Calculations on gaseous ZrCl3(hmds)⁺ (doublet, cation of: (bis(trimethylsilyl)amido)trichlorozirconium) with ωB97X-D3(BJ) yield a Hirshfeld atomic charge of Zr of 0.70 e, a Hirshfeld atomic charge of each Cl of -0.10 e, a ligand charge (Hirshfeld), bis(trimethylsilyl)amide of 0.60 e, a Hirshfeld Nα − Nβ for the Zr atom of 0.03, a Hirshfeld spin population ρ_spin of each Cl of 0.01 and a Hirshfeld spin population on the bis(trimethylsilyl)amido ligand of 0.94.